First-principles data

We ran r²SCAN+rVV10 on the band of the bend of OH bonded to Hf and Si (one mode per cell) at the reacting site after the step Hf-O-H* + ZrCl4 → Hf-O-ZrCl3* + HCl (earlier: HfCl4 binds at O-H and loses Cl as HCl, then H2O replaces the grafted group's Cl with OH, releasing HCl (three times)) on (101)-oriented alpha-cristobalite SiO2 with 4.9 Q3 Si-OH surface sites per nm² (cell area 1.6 nm²) (remark: not checked against measurements; the product may have lower forms) and found that its integrated IR absorption intensity per cell, polarised along the surface normal is 130 km/mol.
When a free-standing (111) film of 4 cation layers cut from polar orthorhombic (Pca21) Hf0.5Zr0.5O2 (polar axis c, Hf and Zr in alternate planes, with 1 × (OH⁻ added on the positive face and H⁺ added on the negative face) per 45 Å² cell) is calculated with r²SCAN+rVV10 (remark: not checked against measurements), the interlayer separation Δz between cation planes 1 and 2 (plane 1 at the positive polar surface) is 2.960 Å, the interlayer separation Δz between cation planes 2 and 3 (plane 1 at the positive polar surface) is 2.946 Å and the interlayer separation Δz between cation planes 3 and 4 (plane 1 at the positive polar surface) is 2.936 Å.